low-density non-crystalline InGaZnO4 (mass density 4.75 g/cm³), Zn atom (bonded to 3 O; 2.54 Å from the defect) at interstitial H (charge -1; as a hydroxyl; nearest metals Zn at 2.4 Å, In at 2.5 Å, Zn at 2.5 Å, Zn at 2.9 Å and Ga at 3.1 Å) by LAK on r2SCAN geometries (remark: such values missed their lab check; a learned potential made the glass; metals trap two of the electrons, and in HSE06 such forms are almost never as stable as charge +1) => zinc-67 quadrupolar coupling C_Q -49.2 MHz
a-InGaO (In:Ga = 2:1), O atom (bonded to 3 In and 1 Ga at 1.87 to 2.33 Å), pristine, quenched model 1 by HSE06 on r2SCAN geometries (remark: such values missed their lab check; a learned potential made the glass) => C_Q(¹⁷O) 2.88 MHz
amorphous form of In2O3, O atom (bonded to 3 In; 2.46 Å from the defect) at interstitial H (charge -1; as a hydroxyl; nearest metals In at 2.6 Å, In at 2.7 Å, In at 2.7 Å, In at 3.2 Å and In at 3.2 Å) by HSE06 on r2SCAN geometries (remark: such values missed their lab check; a learned potential made the glass; it may ionize in a larger cell; metals trap two of the electrons, and in HSE06 such forms are almost never as stable as charge +1; includes a lasting rearrangement of the glass) => C_Q(¹⁷O) 2.91 MHz
gas-phase reaction SiCl3OCH(CH3)2 → CH3CHCH2 + SiCl3OH by ωB97M-V//PBE0-D3(BJ) (remark: this method missed its lab check on main-group barriers) => single-step activation enthalpy at 298 K 219.8 kJ mol⁻¹